Simulation summary

[HSE06] MgCu₂GeTe₄ [I4̄2m]: volume = 28.6 Å3/atom